Simulation summary

At the PET-OMat-S (machine-learned potential) level, a Sn_Ge center in tetragonal Hf3Ge2 (P4/mbm) (1 in every 12 substituted) shows a substitution energy of 1.22 eV.
At the PBE+D3 level, a Sb_Ge center (6-fold site) in orthorhombic Ge2SiN4 (Imma) (1 in every 8 substituted) (remark: doubtful: it includes the strain energy of another functional's geometry) shows a substitution energy of 3.81 eV.